| Formula | Space group | Case | Method | Remark | Result |
|---|---|---|---|---|---|
| interstitial O near the interface of amorphous HfO2 on amorphous InGaZnO4 | - | 5.9 Å into the amorphous InGaZnO4 from interface 2, bonded to 1 In + 1 O + 1 Zn at charge 0, bonded to 1 Ga + 1 In + 1 Zn at charge -2 | r2SCAN | one site in one model; its depth differs with its charge; the same calculation in HSE06 missed its lab check | effective correlation energy U for defect charge q = -1 -0.48 eV |
| TaB2 (tantalum diboride) | P6/mmm | gallium substitutional on boron (Ga_B) | r2SCAN | - | Bader charge on Ga -0.41 e; local magnetic moment on Ga 0 μ_B; defect relaxation volume 11.2 Å3; closest Ga-B contact 1.97 Å |
| uncharged aqueous species [Sc(C6H5O7)(H2O)4] | - | distorted pentagonal bipyramidal, singlet, ligand bound by 1 alcohol O and 2 carboxyl O, protonated at carboxyl O; ligand, in any protonation state: citrate | ωB97M-V/SMD//B3LYP-D4 with no outer waters | - | WBI for Sc–O (ligand alcohol donor) 0.55; Wiberg bond order, Sc–carboxyl O (minimum) 0.40; highest Sc–O(carboxyl) Wiberg bond order 0.48; smallest Wiberg bond order among the Sc–OH2 bonds 0.29; largest Sc–O(water) Wiberg bond index 0.30 |
| O vacancy capturing one H in amorphous Sn-Zn-O (Sn:Zn = 1:2) | - | - | HSE06 (relaxed in HSE06) | a learned potential made the glass; not checked against measurements | SD over sites of the vacancy-filling reaction energy per H atom, H2 gas as source, charge 0 before and +1 after filling, E_F = E_CBM 0.27 eV; SD over sites of the vacancy-filling reaction energy per H atom, H2 gas as source, charge +2 before and +1 after filling, E_F = E_CBM 0.43 eV |
| solid W(iPr-amd)(C5Me5)(C3H9NSi) (C3H9NSi has SMILES C[Si](C)(C)[N-2]) | - | P21/c phase, molecular solid, 8 formula units in each primitive cell | r²SCAN+rVV10//rev-vdW-DF2 | the same calculation in rev-vdW-DF2 missed its lab check on differences between like compounds | sublimation energy excluding zero-point and thermal contributions 143.6 kJ/mol; ΔH_subl at 298 K (est., static energy less 2RT) 138.7 kJ/mol |
| reactant complex of the gas-phase protolysis WH2Cp2 + CH3CH2OH → WH2(CH3CH2O)Cp + CpH | - | spin-zero state | ωB97X-D3(BJ) | - | d(W–C) for the bond broken by the reaction 2.23 Å; tungsten-carbon bond order from Mayer analysis for the bond that the reaction breaks 2.52; d(H–O) for the bond broken by the reaction 0.98 Å; hydrogen-oxygen bond order from Mayer analysis for the bond that the reaction breaks 0.92; r(W–O) for the bond made in the reaction 3.70 Å; Mayer bond order (MBO) of the W–O bond created during the reaction 0.00 |
| one adsorbed Hf atom on an Re(0001) substrate | - | - | r²SCAN+rVV10 | - | d_TS(ad–Re), shortest, lowest-barrier hop 2.50 Å; adatom height at the transition state of the easiest hop, relative to the clean surface's outermost atom 2.03 Å; q_Bader at the saddle point of the easiest hop 1.01 e; abs(m_s) of the adatom from Hirshfeld partitioning, saddle point of the lowest-barrier hop 0.00 μ_B |
| Ru2Al3 | I4/mmm | neutral vacancy on the aluminum sublattice (V_Al), chemical potentials bounded by the elemental phases or spontaneous vacancy formation, competing compounds not considered | RPBE on r²SCAN geometries | not checked against measurements | E_f (Ru-rich) 1.77 eV; E_f (Al-rich) 2.89 eV |
| Sr4Ti3O10:Pb (Ruddlesden-Popper structure, 4 Pb in place of Sr per 2 f.u.) | - | most stable ordering found, fully relaxed to zero stress, space group P1, a ≤ b in the undistorted Ruddlesden-Popper cell | LDA | the same calculation in r2SCAN+rVV10 missed its lab check; the cell is polar, so this may be a frozen ferroelectric's response | frequency of the soft mode polarized along a 112 cm⁻¹; frequency of the b-polarised soft phonon 43 cm⁻¹; soft TO mode frequency for E ∥ c 43 cm⁻¹; soft-mode dielectric strength normalised to the sum over all polar phonons (E ∥ a) 0.50; Δε_soft/ε_ion along b 0.11; ratio of the soft-mode dielectric strength to the ionic permittivity along c 0.59 |
| ScAl7N8 | Cm | bromine substitutional on nitrogen (Br_N), chemically ordered alloy, 2a site, 4 Al neighbors, mean bond length 1.94 Å | r2SCAN | - | Bader charge of the Br atom in charge state +2 -0.95 e |
| amorphous InGaZnO4 | - | In atom (bonded to 5 O; to 6 O without the defect; 2.55 Å from the defect) at an O vacancy with one H 2.4 Å away (charge -1; as H on metal; the missing O was bonded to 3 In and 1 Ga; the metals nearest to the vacant site are Ga at 1.4 Å, In at 1.9 Å, In at 2.1 Å, In at 2.5 Å and Ga at 3.4 Å) | HSE06 on r²SCAN geometries | such values missed their lab check, which had only other elements; a learned potential made the glass; it may ionize in a larger cell; metals trap two of the electrons, and in HSE06 such forms are almost never as stable as charge +1; the sign means little, as η is near 1 | ¹¹⁵In NMR quadrupolar coupling parameter C_Q 167 MHz |
| CuAl2 (copper dialuminide) | I4/mcm | substitutional Bi impurity at the Al site | r2SCAN | not checked against measurements | solution energy of Bi relative to bulk Bi and bulk Al 1.68 eV |
| amorphous indium gallium zinc oxide with an atomic ratio of In:Ga:Zn = 1:2:1 | - | O atom (bonded to 1 In and 2 Ga; to 1 In, 2 Ga and 1 Zn without the defect; 2.64 Å from the defect) at an O vacancy (charge +2; the missing O was bonded to 2 In, 1 Ga and 1 Zn; nearest metals In at 2.3 Å, In at 2.5 Å, Ga at 2.5 Å, Zn at 2.5 Å and In at 3.3 Å) | r2SCAN | not checked against measurements; a learned potential made the glass; without the cell's charged background, about 0.2 eV higher per unit of positive charge; with the core hole its sign may differ | ΔE_B(O 1s, initial state) with respect to the pristine-film O average 0.99 eV; initial-state ΔBE(O 1s) vs. the same atom without the defect 0.37 eV |
| bare m-HfO2(001) surface | - | surface Hf atom (bonded to 6 O; 0.9 Å below the adsorbate-free surface's top heavy atom) beside reacted SiHMe3 (split into C3H9Si (on Hf and O) and H (on Hf)), adsorbed at an areal density of 0.95/nm² | PBEsol ΔSCF on r²SCAN+rVV10 geometries | its lab check passed, but had no case like this; the surface is metastable, as it has a lower form; other products may be lower; less sure for a transition metal in a compound | Hf 4f7/2 CLS relative to the substrate component -0.03 eV |
| NH2/NH-terminated β-Si3N4(0001) (6.0 NH2 nm⁻², 6.0 NH nm⁻²) | - | band of the antisymmetric Si-N stretch of NH bonded to two Si (2 modes per cell) at the reacting site before the step N-H* + MoCl5 → N-MoCl4* + HCl, 1.5 nm² per periodic cell | PBEsol | - | average length of the stretching bonds 1.718 Å |
| intergranular diffusion of oxygen along the Σ5(210)[001] symmetrical tilt boundary of bcc niobium | - | - | r2SCAN | this method missed its lab check | segregation energy from the energetically most favorable site in bulk niobium (negative if exothermic) -0.33 eV |
| InP (indium monophosphide) | - | boron interstitial (B_i), q = +1 | r²SCAN + T-matrix | not checked against measurements; the defect's scattering is probably a little low; a charged defect's resonance can depend on the cell's size | frequency of the lowest phonon-scattering resonance, sharp or broad, determined from scattering phase shifts 1.5 THz |
| p(2×2) asymmetric-dimer reconstruction of clean Si(100) | - | surface Si atom (bonded to 3 Si, and to Si of the adsorbate; 0.3 Å below the adsorbate-free surface's top heavy atom; one of 3 alike) beside the adsorbed product of the step SiCl3* → SiCl2* + Cl* (earlier: Si2Cl6 dissociates at its bond to SiCl3; SiCl3 = trichlorosilyl), adsorbed at an areal density of 0.85/nm² | r²SCAN ΔSCF on r²SCAN+rVV10 geometries | its lab check passed, but had no case like this; the product may have lower forms | Si 2p3/2 BE (vs. E_vac of the adsorbate-free surface, one-point calibration to experiment) 104.55 eV; Si 2p3/2 CLS relative to the substrate component 0.30 eV; initial-state term of ΔE_B(Si 2p3/2) relative to the substrate line 0.23 eV; screening component of the substrate-referenced silicon 2p3/2 binding-energy shift 0.07 eV |
| polar orthorhombic (Pca21) ZrO2 with Er on 6.25% of the cation sites and compensating vacancies on 1.56% of the O sites | - | clamped to the polar phase's (001) plane at -2% biaxial strain, in its own lowest orientation, one quasi-random Zr30Er2O63 cell | r²SCAN+rVV10 | not checked against measurements | film energy relative to the polar orthorhombic phase (Pca2_1) film -24.6 meV per formula unit |
| magnesium aluminium oxide spinel | - | nickel substitutional on aluminum (Ni_Al) | DD-RSH-CAM | this method missed its lab check on levels | zero-phonon transition energy for electron capture by the q = 0 defect 5.88 eV; d_FC (electron capture, initial charge state 0) 1.24 eV; mean phonon energy of the q → q − 1 electron-capture transition with q = 0 85 meV; lower bound on the Huang–Rhys factor S for electron capture in charge state 0 14.7; classical electron capture barrier for charge state 0 4.32 eV; emission maximum assuming radiative electron capture by a center of charge 0 4.64 eV |
| a-InZnO (In:Zn = 2:1) | - | O atom (bonded to 3 In; 2.68 Å from the defect) at an O vacancy holding one H (charge +1; as H on metal; the missing O was bonded to 4 In; nearest metals In at 1.9 Å, In at 2.4 Å, In at 2.4 Å, In at 2.8 Å and Zn at 3.5 Å) | HSE06 on r²SCAN geometries | such values missed their lab check; a learned potential made the glass | ¹⁷O quadrupole coupling constant (C_Q) 4.51 MHz |
| NH2 on Ru(0001) with 3.9 preadsorbed C2H5 per nm² | - | slab cell with a surface area of 1.02 nm² | RPBE//rev-vdW-DF2 | the same calculation in rev-vdW-DF2 missed its lab check on clean surfaces | formation energy relative to NH3(g) and H2(g) 0.05 eV; change in adsorption energy relative to the clean surface (positive = weaker binding) 0.23 eV |
| bare Co(0001) | - | C atom (bonded to H and 2 C, and to 2 Co of the surface; one of 2 alike) of intact adsorbed (benzene)(1,3-cyclohexadiene)ruthenium, coverage 1.19 per nm² | r²SCAN ΔSCF on r²SCAN+rVV10 geometries | its lab check passed, but had no case like this; partly dissociated, with a bond stretched by over 18% | C 1s core-level binding energy (CLBE, Fermi-level reference, aligned to one measured peak) 284.00 eV |
| extra Ni atom in ordinary-density amorphous SiO2 built by bond switching | - | q = +1 e, averaged over the simulation cells | PBEsol on r²SCAN geometries | not checked against measurements; the glass is a bond-switching model | migration barrier over 10 Å from the lowest-energy site 0.82 eV |
| Si3H8(ads) → SiH3SiH2SiH2(ads) + H(ads) on C54 TiSi2(111) (Si termination, CH3 precoverage 10.3 nm⁻²) | - | slab cell with a surface area of 1.36 nm² | harmonic transition-state theory on RPBE//rev-vdW-DF2 | the surface itself rearranges; it may split as it lands; the layer has a lower arrangement that the search missed; the layer rearranges into a lower form than its reference; may include a further rebuilding of the surface; the barrier may be too low, as DFT didn't follow the whole path; the reactant is unbound in this method, so this means little | 200 °C forward rate constant, log10(k/s⁻¹) -10.1; 300 °C forward rate constant, log10(k/s⁻¹) -6.3; 400 °C forward rate constant, log10(k/s⁻¹) -3.6 |
| a CuInP2S6-type monolayer of CuBiP2S6 in its polar form | - | the polar form is taken with its dipole pointing up, in an applied vertical field D/ε0, positive upward, atoms held fixed | r²SCAN+rVV10 | not checked against measurements | computed bandgap at an external field of -2 V/nm 2.351 eV; computed bandgap at an external field of -1 V/nm 2.344 eV; computed bandgap at an external field of -0.4 V/nm 2.340 eV; computed bandgap at an external field of 0 V/nm 2.337 eV; computed bandgap at an external field of 0.4 V/nm 2.333 eV; computed bandgap at an external field of 1 V/nm 2.328 eV |
| GaAs (space group F-43m) doped with 3.4×10²⁰ cm⁻³ Sb occupying 1.56% of the As sublattice | - | periodic dopants in charge state q = 0, undoped lattice parameters from r2SCAN, w/o SOC | LAK on r²SCAN geometries | not checked against measurements | energy of the L-point electron valley measured from the conduction-band edge, without doping 0.271 eV; doping-induced shift of the L valley relative to the conduction band edge -0.007 eV |
| ZnTe (zinc telluride) | - | platinum interstitial (Pt_i) | r²SCAN+rVV10 with HSE06 band edges | a lower state may be missing; such peaks were too low in GaN | emission maximum assuming radiative electron capture by a center of charge +1 1.89 eV |
| reaction Ni(tmeda)Cl* + Al(CH3)3Cl* → Ni(tmeda)(CH3)Cl* + Al(CH3)2Cl* on Al/Ni-terminated NiAl(110) | - | tmeda: tetramethylethylenediamine | harmonic transition-state theory on optB88-vdW//rev-vdW-DF2 | the same calculation in rev-vdW-DF2 missed its lab check on barriers; a bond is so stretched that an adsorbate may be little more than its pieces; only an estimate, as no saddle converged; further bonds break past the saddle | log10 of the reverse rate coefficient in s⁻¹ per surface site at 300 °C, for unit coverages of the reacting species 5.9 |
| surface reaction TaBr5_ad → TaBr4_ad + Br_ad on Si-terminated TaSi2(10-12) in the presence of 13.8 coadsorbed H per nm² | - | slab cell with a surface area of 1.53 nm² | rev-vdW-DF2 | - | TS Ta···Br distance (bond cleavage) 3.29 Å; ν‡ (magnitude of the imaginary frequency, fixed slab) 16 cm⁻¹; Q_ads^TS (Bader, net) -0.23 e; zero-point energy contribution to the forward activation barrier 0.00 eV |
| zb-ZnS(110) at one H2S per top-layer Zn, with 1/3 of the H2S dissociated into SH and H | - | reaction S-H* + WF6 → S-WF5* + HF (first ligand exchange), in-plane supercell area 1.22 nm² | transition-state theory on RPBE//r²SCAN+rVV10 | r2SCAN+rVV10 missed its lab check on barriers; the reference surface relaxed to a lower form | log10(rate/s⁻¹) per free site from the gas at 1 Torr, 100 °C -21.0; log10(rate/s⁻¹) per free site from the gas at 1 Torr, 200 °C -16.5; log10(rate/s⁻¹) per free site from the gas at 1 Torr, 300 °C -13.5; log10(rate/s⁻¹) per free site from the gas at 1 Torr, 400 °C -11.3 |
| amorphous indium gallium zinc oxide with an atomic ratio of In:Ga:Zn = 3:2:1 | - | Zn atom (bonded to 4 O at 1.96 to 2.05 Å), no defects, quench #6 | r²SCAN with semicore states | such values missed their lab check; a learned potential made the glass | ⁶⁷Zn quadrupolar coupling constant C_Q 14.9 MHz |